Calculated properties

crystal & space group & case & theory & remark & result \\
\hline
Si nitride Si-N bond cleavage by F⁻ (Si(NH2)3-NHSi(OH)3 cluster, water as solvent) & - & plus 3 explicit H2O, etchant conc. 1 M, proceeding associatively & ωB97M-V/SMD//B3LYP-D4 & this method missed its lab check; ωB97M-V's Si-N barriers are far below those from measured etch rates & activation free energy at 25 °C (largest rise from the reactants or any earlier minimum) 50.0 kJ mol⁻¹; decadic logarithm of the Eyring–Polanyi rate per bond in s⁻¹ at 25 °C with etchant at 1 mol dm⁻³ 4.0; decimal logarithm of the second-order Eyring rate coefficient per bond in dm³ mol⁻¹ s⁻¹ at 25 °C and infinite dilution 4.0 \\
an O vacancy with added H near the interface of amorphous Al2O3 on amorphous InGaZn4O7 & - & 0.7 Å into the amorphous Al2O3 from interface 1 & HSE06 hybrid DFT & one site in one model; the passivant doesn't stay bonded at the defect; its depth differs with its charge; this method missed its lab check & isotropic HFCC (27Al) of the atom with the largest spin population, charge state +2 480.4 MHz \\
HfO2:(Y,Ta) in the polar Pca2₁ phase, on 3.12% and 3.12% of cation sites respectively & - & stress-free, one Hf30YTaO64 SQS, monodomain, 1 = long axis, 3 = polarization direction with fluorite as the nonpolar reference & HSE06 hybrid DFT & not checked against measurements & stiffness coefficient C11 369 GPa; stiffness coefficient C22 418 GPa; stiffness coefficient C33 409 GPa; stiffness coefficient C23 132 GPa; stiffness coefficient C13 104 GPa; stiffness coefficient C12 141 GPa \\
OH-terminated amorphous Al2O3 (7.2 OH nm⁻²) & - & bis(tert-butylimido)bis(dimethylamido)molybdenum adsorbed on a full inhibitor layer of butylphosphonic acid (bound by BuPO3H2 + OH* → PC4H10O3* + H2O; 5.4 per nm²), less one molecule per cell,, 1.11 nm² surface unit cell & rev-vdW-DF2//r2SCAN+rVV10 & not checked against measurements; crowded by its periodic images; one patch of a glass that a learned potential made; the reference layer relaxed to a lower form; the slab has a lower form & ΔE_ads for the molecularly adsorbed state (negative = stable) -0.78 eV \\
a single Mo adatom on two layers of pseudomorphic Co on Cu(111) & - & - & DFT (PBEsol) & not checked against measurements; the added element's arrangement is assumed & Ea for hopping along the fast-diffusion direction 0.423 eV \\
InP (F-43m) with Si on 6.25% of the In sites (1.2×10²¹ cm⁻³) & - & periodic array of neutral dopants, at the undoped r2SCAN+rVV10 lattice, no spin-orbit coupling & TASK on r2SCAN geometries & the same calculation in HSE06 missed its lab check & theoretical Eg(doped) − Eg(undoped), taken between host-like band edges -0.117 eV \\
adsorbed SiF(CH3)3 on Pt(111) & - & - & optB88-vdW//rev-vdW-DF2 & the same calculation in rev-vdW-DF2 missed its lab check on binding energies & harmonic free energy of adsorption at 10 Pa and 200 °C 0.51 eV; harmonic free energy of adsorption at 10 Pa and 300 °C 0.73 eV; harmonic free energy of adsorption at 10 Pa and 400 °C 0.95 eV \\
atomic O adsorbed on β-Si3N4(0001) with 6.0 Si-H and 6.0 NH per nm² & - & areal density of adsorbates: 0.67 nm⁻² & r2SCAN+rVV10 & at best metastable, as a reacted form is lower in r2SCAN+rVV10; a bond of the surface opens & energy cost of deforming the surface to its adsorbed geometry 3.67 eV; interaction energy of the deformed adsorbate and surface -6.28 eV; change in nonlocal dispersion energy on adsorption -0.10 eV; adsorption-induced change in zero-point energy 0.10 eV; highest harmonic vibrational frequency of the adsorbate 1096 cm-1 \\
Cu4Sc3Si4 & Immm & crystal structure from r²SCAN, cell edges a, b, c in order of increasing length & HSE06 + Boltzmann transport with a constant mean free path & not checked against measurements & transverse Lorentz-force magnetoresistance Δρ/ρ (mean over three axes, B × MFP = 100 T nm) 1.1 %; transverse Lorentz-force magnetoresistance Δρ/ρ (mean over three axes, B × MFP = 1000 T nm) 31 %; orbital magnetoresistance with field parallel to current (average of three axes, B times mean free path = 100 T nm) 0.38 %; orbital magnetoresistance with field parallel to current (average of three axes, B times mean free path = 1000 T nm) 6.3 % \\
Si0.5Ge0.5(100)-(2×1), with one Cl on each dimer atom & - & etch step (*Ge)2(*SiCl)GeCl + HCl(g) → (*Ge)(*SiCl)GeCl2 + *GeH (HCl breaking the Ge-Ge back bond), at the Ge that starts bonded to Cl at 2.16, Ge at 2.44, Ge at 2.45 and Si at 2.47 Å, whose 2.45 Å bond breaks, 1.22 nm² cell & HSE06-D3(BJ)//r2SCAN+rVV10 & r2SCAN+rVV10 missed its lab check on barriers; a lower path may exist; one random arrangement of the alloy & activation energy from the adsorbed state 1.86 eV; ΔE‡ measured from the separated reactants 1.69 eV; Ea,rev 1.29 eV; overall activation energy (maximum energy increase from any state to any subsequent state) 1.86 eV \\
4H-CSi & P63mc & S(Si), global-minimum configuration found for each charge state & HSE06 hybrid DFT & not checked against measurements & Ω_rel at q = 0 3.7 Å³; dE_f/dε for biaxial strain in the (001) plane, tension positive, q = 0 -176 meV/%; lowest slope of formation energy vs. tensile strain among defect orientations, uniaxial stress along [100], charge 0 -115 meV/%; dE_f/dε for uniaxial stress ∥ [100] (ε > 0 in tension, q = 0, max. over orientations) 21 meV/% \\
amorphous InGaO_x (In/Ga = 1/2) & - & O atom (bonded to 1 In and 2 Ga; to 1 In and 3 Ga without the defect; 2.09 Å from the defect) at an O vacancy (charge +2; the missing O was bonded to 1 In and 2 Ga; nearest metals Ga at 2.1 Å, In at 2.1 Å, Ga at 2.2 Å, Ga at 2.6 Å and Ga at 3.4 Å) & LAK on r2SCAN geometries & such values missed their lab check; a learned potential made the glass; includes a lasting rearrangement of the glass & ¹⁷O quadrupole coupling constant (C_Q) 5.39 MHz \\
NaSbZn & P4/nmm & r2SCAN-optimized geometry & r2SCAN with spin–orbit coupling & its Fermi surface is small, so slight doping could change this greatly; it has a gap, or nearly one, in some functional, so may be no metal & ballistic conductance per unit area across the (001) plane 0.0159 ×10¹⁵ S/m²; ballistic conductance per unit area across the (100) plane 0.0581 ×10¹⁵ S/m²; ballistic conductance per unit area across the (110) plane 0.0572 ×10¹⁵ S/m²; ballistic conductance per unit area across the (101) plane 0.0508 ×10¹⁵ S/m²; ballistic conductance per unit area across the (111) plane 0.0536 ×10¹⁵ S/m² \\
MoOBr2(ads) → MoOBr(ads) + Br(ads) on hexagonal MoSi2(10-11) (Si termination) & - & - & optB88-vdW//rev-vdW-DF2 & this method puts whole depositions too far uphill; the surface itself rearranges & surface reaction energy ΔE, each adsorbate in its own cell -0.07 eV \\
Cu2O(100) with 5.6 bridging OH/nm² (model of native copper oxide) & - & (1,3-cyclohexadiene)(p-cymene)ruthenium adsorbed, 1.43 nm² supercell, gas pressure 10 Pa & transition-state theory on HSE06-D3(BJ)//r2SCAN+rVV10 & not checked against measurements; crowded by its periodic images & log10 of the fractional coverage of physisorbed or chemisorbed intact molecules in equilibrium with the gas at 250 °C, not counting reactions -1.3 \\
reaction [GeF4(OH)2]²⁻ + HF ⇌ [GeF5(OH)]²⁻ + H2O in aqueous solution & - & - & DLPNO-CCSD(T)/CBS//B3LYP-D4 plus ωB97M-V/SMD solvation with no outer waters & not checked against measurements, and ωB97M-V/SMD's mean absolute error on binding constants is 8.1 log units & log K at 25 °C 9.1 \\
monoclinic Ga2O3 & - & V(O), 4-fold Ga-coordinated O site, mean distance 2.01 Å, total magnetic moment 0 μB for q = +2 and 1 μB for q = +1, metastable configuration for q = +1 & HSE06 hybrid DFT & one charge is never the lowest (negative U) & mass-weighted displacement ΔQ between charge states +2 and +1 2.80 amu^½ Å; maximum displacement of any atom between the q = +2 and q = +1 geometries 0.16 Å \\
ZnSe & F-43m & Fe on Zn's site at the coherent twin boundary on (111), a rotation twin, charge +1 & r2SCAN meta-GGA & - & Q_Bader(Fe), site nearest the fault plane 1.12 e; distance between iron and its closest atom, for Fe on the site nearest the fault plane 2.415 Å; QTAIM charge of Fe at a site remote from the fault 1.12 e; dNN(Fe) far from the fault 2.417 Å \\
dissociation of adsorbed AlH2F into adsorbed AlH2 and F on the Al/Co-terminated CoAl(110) surface & - & - & RPBE//rev-vdW-DF2 & this method puts whole depositions too far uphill & surface reaction energy ΔE, each adsorbate in its own cell 1.47 eV \\
CH2* → CH* + H* on Ir(211) & - & - & harmonic transition-state theory on RPBE//rev-vdW-DF2 & - & log10 k_fwd (s⁻¹) at 200 °C 7.5; log10 k_fwd (s⁻¹) at 300 °C 8.4; log10 k_fwd (s⁻¹) at 400 °C 9.1; log10 of the reverse rate coefficient in s⁻¹ per surface site at 300 °C, for unit coverages of the reacting species 5.5 \\
the gas-phase reaction Mo((CH3)3CN)2Cl2 → Mo((CH3)3CN)2Cl + Cl & - & - & ωB97M(2)//PBE0-D3(BJ) & not checked against measurements & reaction enthalpy at 298 K 415.1 kJ mol⁻¹ \\
amorphous InGaZnO4 with a surface OH density of 6.9 nm⁻² & - & Si atom (bonded to 4 Cl, and to 2 O of the surface) of intact adsorbed SiCl4, adsorbed at an areal density of 0.86/nm² & HSE06 ΔSCF on r2SCAN+rVV10 geometries & its lab check passed, but had no case like this; one small patch, and a learned potential made the glass; the surface is metastable, as it has a lower form; at best metastable, as a reacted form is lower & Si 2p3/2 core-level binding energy (CLBE, from the surface's pre-adsorption vacuum level, aligned to one measured peak) 108.44 eV \\
an adatom of N on free-standing monolayer 2H-MoTe2 & - & - & HSE06 hybrid DFT & the same atoms are lower as another defect; not checked against measurements & binding energy of the free neutral atom to the sheet (positive if bound) 0.63 eV \\
an isolated pair of neutral B and Ba atoms & - & lowest electronic state found, spin-unrestricted & scalar-relativistic r2SCAN & - & expectation value of S² at a separation of 0.45 Å 0.77; expectation value of S² at a separation of 0.5 Å 0.78; expectation value of S² at a separation of 0.6 Å 0.76; expectation value of S² at a separation of 0.7 Å 0.75; expectation value of S² at a separation of 0.8 Å 0.76; expectation value of S² at a separation of 0.9 Å 0.76 \\
Ti occupying W sites at the (211) twin boundary of C11b WSi2 & - & one segregated atom for every 0.85 nm² of boundary & RPBE & not checked against measurements & Rice-Wang change in work of separation per solute atom, solute at its most stable site on either fracture surface (negative if embrittling) -0.15 eV \\
the gas-phase dissociative ionization e⁻ + ZrF4(NMe3) → ZrF4 + NMe3⁺ + 2 e⁻ & - & - & PBE0-D3(BJ)//ωB97X-D3(BJ) & not checked against measurements & Eth (thermochemical, 0 K) 8.64 eV \\
anatase TiO2 co-doped with 1 Zn on Ti and 2 F on O sites per 8 formula units & - & most stable configuration found, cell and ions fully relaxed, P-42m symmetry, ideal anatase axes (a ≤ b), single-domain response at fixed strain, T = 0 K & DFT-LDA & the same calculation in r2SCAN+rVV10 missed its lab check & mean static dielectric constant ε0 40.1; total (electronic + ionic) dielectric constant along a 48.1; static permittivity in the b direction 48.1; zero-frequency relative permittivity for E ∥ c 23.9 \\
D022 Al3Ti & I4/mmm & r2SCAN-optimized geometry & PBEsol + Boltzmann transport with a constant mean free path & the same calculation in r2SCAN missed its lab check & apparent Hall density at T = 295 K based on the magnitude of the average RH 2.82 ×10²² cm⁻³; μ_Hall/ℓ (T = 295 K, MFP ℓ in nm) 1.54 cm² V⁻¹ s⁻¹ \\
fully passivated Ge(100)-2×1 with one SH on each dimer atom along one side of the row and one H on each along the other & - & band of the bend of GeH bonded to three Ge (8 modes per cell), 1.3 nm² supercell & r2SCAN+rVV10 & - & ν̃_harm of the band's lowest-wavenumber component 534 cm-1; ω_harm (highest mode of the band) 556 cm-1 \\
RhCl(CO)2 on Cl/Rh(111) at an Cl precoverage of 3.0 atoms/nm² & - & 1.01 nm² surface supercell & rev-vdW-DF2 & - & d_min(Rh_ads-Rh_surf) 2.55 Å; smallest bond length between C of the adsorbate and Rh of the surface 1.95 Å; smallest bond length between Cl of the adsorbate and Rh of the surface 2.43 Å; Rh–C bond length in the adsorbate 2.01 Å; C–O bond length in the adsorbate 1.18 Å; Rh–Cl bond length in the adsorbate 2.45 Å \\
e + VH → V+ + H- + e (ion-pair production, gas phase) & - & - & ωB97M-V//ωB97X-D3(BJ) & not checked against measurements & Eth (thermochemical, 0 K) 8.35 eV \\
Ce:ZrO2 in the antipolar Pbca phase, 6.25 cation% Ce & - & -1% biaxial strain relative to the polar phase's (111) plane, lowest-energy orientation for this phase, one Zr30Ce2O64 SQS cell & HSE06 on r2SCAN+rVV10 geometries & not checked against measurements & relative energy (polar Pca2_1 film = 0) -4.5 meV per formula unit \\